Simulation summary

* FeSbV in P-3m1: DFT (PBE) volume 15 Å³/atom
* Ca2Pb (dicalcium plumbide) in Pnma: DFT (r2SCAN) volume 33 Å³/atom
* FeNaSe2 in I-42d: DFT (r2SCAN) density 3.71 g/cm³, energy above competing phases 22 meV/atom, cohesive energy 3.47 eV/atom
* Cd2UF7 in I4/mmm: DFT (r2SCAN) largest atomic moment 2.56 μB, magnetisation 0.00 T, size of the spin polarisation at Fermi level 0.0 %, lead of parallel spins over the best other order -7 meV per magnetic atom